Computed values

[PBE+D3(BJ)] alpha-CdSO4(100) slab (space group #31), 6.6 Å thick film: ionization potential = 7.36 eV
[DFT (PBE)] Sn3SiGe4 (space group #156), antimony at the germanium position (site 4 of 4), with 6.25% antimony: lattice constant a = 4.328 Å, lattice constant c = 14.04 Å, mean distance from the doped site to its 4 nearest neighbours = 2.796 Å, change in volume per atom = 1.904 %
[vdW-DF-cx] Al2PAs (space group R3m): hole mass (harmonic mean over directions) = 0.284 m_e
[DFT (PBEsol)] Sc4AlGa3O12 (space group #146): density = 4.798 g/cm³, mean distance to the nearest neighbour = 1.975 Å, lattice constant a = 5.131 Å, lattice constant c = 27.69 Å, mean distance from Ga to its 6 nearest neighbours = 2.027 Å, mean distance from Al to its 6 nearest neighbours = 1.952 Å
[r2SCAN meta-GGA] CrAlO2Cl2 (space group #25): largest spin moment on one atom = 2.897 μB
[DFT (PBE)] rocksalt ZrC(001) slab, 11.8 Å thick film: mean distance to the nearest neighbour = 2.308 Å, distance between the film's outermost nuclei = 9.403 Å, shortest distance between two atoms = 2.250 Å
[DFT-LDA] LuScO3(11-20) slab (space group #156), 5.1 Å thick film: surface energy = 1.86 J/m2
[DFT-LDA] GeSb2STe3 (space group #160), bismuth at the germanium position, site fraction 1/4 (remark: doubtful: it includes the strain energy of another functional's geometry): substitution energy = 0.23 eV